First-principles data

- Na4CrO5 in I4: r²SCAN max. principal κ$_{L}$ (300 K, BTE, r2SCAN) 3.18 W/(m K)
- Ti5H in Cmmm: r²SCAN calculated band gap 0.00 eV
- Zr4BN in Cmmm, (130) surface: r²SCAN surface energy σ 1.74 J m-2
- orthorhombic CuPd$_{2}$Ca$_{2}$ in Immm, No. 71: r²SCAN, for the best-conducting or the mean polarisation lowest plasmon excitation energy (polarization-averaged or polarized along the best-conducting direction) 7.43 eV
- Ca2HfO4 in Pbca: PBE0 calculated band gap 6.84 eV
- tetragonal Pd$_{9}$Mn$_{2}$Ta in P4/mmm, No. 123, gap: HSE06: r²SCAN, with independent particles thickness for OD 3 at 193 nm 61 nm, film RI at 193 nm 1.09, film extinction coefficient at 193 nm 1.84
- tetragonal GdKS$_{4}$ in P4/nbm, No. 125, temperature: 300: HSE (remark: without scattering by spins) phonon thermal conductivity in the direction of highest conductivity at 300 K from HSE06 Boltzmann transport calculations 4.18 W/(m K), directionally averaged lattice thermal conductivity κ$_{L}$ of the isotopically pure crystal at 300 K from the HSE06 phonon BTE 3.31 W/(m K), phonon thermal conductivity along a at 300 K from the BTE with HSE06 force constants 4.18 W/(m K), HSE06 phonon thermal conductivity in the b direction at 300 K from Boltzmann transport theory 4.18 W/(m K), lattice thermal cond. κ$_{latt}$ ∥ c (T = 300 K, HSE06, Boltzmann eq.) 1.51 W/(m K)
- Mg3NiO4 in Pm-3m: r²SCAN, with HSE06's ε∞ frequency of the highest optical mode at the Γ point (LO–TO splitting included) 687 cm^-1